Computed values

In2BiSe4 (No. 74) by HSE06 -> density of electronic states g(E) within roughly 0.4 eV on either side of the Fermi level 0.228 states/eV per atom
BaMg2PtAu (I4mm), neutral Pt-on-Au antisite, 25-atom cell by r2SCAN -> density of electronic states g(E) within roughly 0.4 eV on either side of the Fermi level 0.387 states/eV per atom
WCr2 (No. 227), Ti_Cr, 1 in every 16 substituted by BLYP -> density of electronic states g(E) within roughly 0.4 eV on either side of the Fermi level 1.265 states/eV per atom
Y5Ga2Sn (No. 69) by r2SCAN -> density of electronic states g(E) within roughly 0.4 eV on either side of the Fermi level 0.888 states/eV per atom
MgLa4Co (No. 216), Ni_Co, 1 in every 4 substituted by HSE06 -> density of electronic states g(E) within roughly 0.4 eV on either side of the Fermi level 0.805 states/eV per atom
NpIr2Si2 (No. 67), v_Ir (q = 0) (5-fold site), 30-atom simulation cell by r2SCAN (remark: not the ground state) -> density of electronic states g(E) within roughly 0.4 eV on either side of the Fermi level 0.700 states/eV per atom, near-EF spin polarization 41.75 %, total spin magnetic moment of the cell 21.81 μ_B, largest single-site spin moment (m_max) 3.657 μ_B
Pd6AuIn8 (No. 148), Au_Pd (q = 0), 30-atom simulation cell by r2SCAN -> density of electronic states g(E) within roughly 0.4 eV on either side of the Fermi level 0.316 states/eV per atom
BaLaTi2O5 (No. 123), La_i (q = 0), 36-atom simulation cell by r²SCAN-L -> density of electronic states g(E) within roughly 0.4 eV on either side of the Fermi level 0.388 states/eV per atom
CoPt3Ni2Al6 (No. 12), Ge_Al (next to 2 Co, 2 Ni and 4 Pt), 1 in every 12 substituted by BEEF-vdW (remark: not the ground state) -> density of electronic states g(E) within roughly 0.4 eV on either side of the Fermi level 0.419 states/eV per atom, near-EF spin polarization -13.36 %, total spin magnetic moment of the cell 2.113 μ_B, largest single-site spin moment (m_max) 0.956 μ_B
La2Ni4InGa3 (P-4m2) by HSEsol -> density of electronic states g(E) within roughly 0.4 eV on either side of the Fermi level 0.565 states/eV per atom
TaMo7 (No. 166) by HSE06 -> density of electronic states g(E) within roughly 0.4 eV on either side of the Fermi level 0.387 states/eV per atom
Ga (Cmcm), (110) surface, 7.9 Å film by LDA -> density of electronic states g(E) within roughly 0.4 eV on either side of the Fermi level 0.348 states/eV per atom
InGa7N7As (No. 6), v_N (q = 0) (site 3 of 7), 32-atom simulation cell by HSE06 -> density of electronic states g(E) within roughly 0.4 eV on either side of the Fermi level 0.096 states/eV per atom
Co3GaC (No. 221), Al_Ga, 1 in every 7 substituted by r2SCAN -> density of electronic states g(E) within roughly 0.4 eV on either side of the Fermi level 0.717 states/eV per atom
Ru2Cl5I (No. 38), Xe_i (q = 0), 32-atom simulation cell by optB86b-vdW -> density of electronic states g(E) within roughly 0.4 eV on either side of the Fermi level 0.626 states/eV per atom
Ti4TaN4 (I4/m) by r²SCAN+D3(BJ)-ATM -> density of electronic states g(E) within roughly 0.4 eV on either side of the Fermi level 0.395 states/eV per atom
Ca4Ag3Bi8 (No. 115) by r2SCAN -> density of electronic states g(E) within roughly 0.4 eV on either side of the Fermi level 0.556 states/eV per atom
WPt5 (No. 65), v_Pt (q = 0) (site 2 of 3), 36-atom simulation cell by PBEsol -> density of electronic states g(E) within roughly 0.4 eV on either side of the Fermi level 0.858 states/eV per atom
SrPdP (P63/mmc), As substituting for P, 1 in 8 by vdW-DF3-opt1 (remark: doubtful) -> density of electronic states g(E) within roughly 0.4 eV on either side of the Fermi level 0.567 states/eV per atom
ditantalum silicide (No. 140), K_Ta, 1 in every 16 substituted by PBEsol -> density of electronic states g(E) within roughly 0.4 eV on either side of the Fermi level 0.571 states/eV per atom
Sc4Mn4Si3Ge (No. 6) by PBEsol -> density of electronic states g(E) within roughly 0.4 eV on either side of the Fermi level 0.872 states/eV per atom, near-EF spin polarization -15.28 %, largest single-site spin moment (m_max) 1.794 μ_B, E_mix (ref. ScMnSi and ScMnGe, both Pnma) 0.488 meV/atom
HfPd3Te7Se (No. 156), S_Te (site 2 of 7), 1 in every 21 substituted by optB88-vdW -> density of electronic states g(E) within roughly 0.4 eV on either side of the Fermi level 0.439 states/eV per atom
CaMg14Hf (No. 187), Sn_Mg (next to 2 Ca and 10 Mg), 1 in every 28 substituted by r2SCAN -> density of electronic states g(E) within roughly 0.4 eV on either side of the Fermi level 0.491 states/eV per atom
In3NPSb (No. 8), P_N (q = 0) (site 2 of 2), 36-atom simulation cell by r2SCAN -> density of electronic states g(E) within roughly 0.4 eV on either side of the Fermi level 0.112 states/eV per atom
MgScNi4 (F-43m), neutral Sc-on-Ni antisite, 24-atom cell by HSE06 -> density of electronic states g(E) within roughly 0.4 eV on either side of the Fermi level 0.404 states/eV per atom
Sr4Bi2Sb (No. 122), Sn_Sb, 1 in every 4 substituted by vdW-DF3-opt1 -> density of electronic states g(E) within roughly 0.4 eV on either side of the Fermi level 0.664 states/eV per atom
La3NiCu3 (No. 2) by HSEsol -> density of electronic states g(E) within roughly 0.4 eV on either side of the Fermi level 0.536 states/eV per atom
Zr2Ir3In2 (No. 166) by r²SCAN+SOC -> density of electronic states g(E) within roughly 0.4 eV on either side of the Fermi level 0.306 states/eV per atom
Co3Pd2Ni5 (No. 8), Co_Pd (q = 0) (next to 5 Co, 3 Ni and 5 Pd), 30-atom simulation cell by r²SCAN-L -> density of electronic states g(E) within roughly 0.4 eV on either side of the Fermi level 1.199 states/eV per atom, near-EF spin polarization -73.12 %, total spin magnetic moment of the cell 29.43 μ_B, largest single-site spin moment (m_max) 1.917 μ_B
Fe6Co3PtNi2 (No. 123) by PBEsol -> density of electronic states g(E) within roughly 0.4 eV on either side of the Fermi level 0.998 states/eV per atom, near-EF spin polarization -52.97 %, largest single-site spin moment (m_max) 2.766 μ_B
Y3PdAuAgIn3 (P3) by HSE06 -> density of electronic states g(E) within roughly 0.4 eV on either side of the Fermi level 0.366 states/eV per atom
SrPtGa3 (No. 15), Li_Ga (5-fold site), 1 in every 18 substituted by PBEsol -> density of electronic states g(E) within roughly 0.4 eV on either side of the Fermi level 0.366 states/eV per atom